First-principles data

PBEsol ΔSCF on r2SCAN+rVV10 geometries run on W(110)-(2×1) with 0.5 ML of O in threefold hollow sites, surface W atom (bonded to 2 O and 10 W, and to S of the adsorbate; 1.2 Å below the adsorbate-free surface's top heavy atom) beside the adsorbed product of the step H2S → SH* + H* (H2S dissociates at a bond to H), adsorbate coverage of 0.88 per nm² (remark: its lab check passed, but had no case like this; the product may have lower forms) finished: W 4f7/2 core-level binding energy relative to EF (calibrated against one experimental peak) = 31.73 eV, XPS chemical shift of W 4f7/2 from the substrate component = 0.34 eV